Compound, Functional, Energy relative to the C2221 structure [meV/atom]
fluorite-type SiO2, BLYP, 1439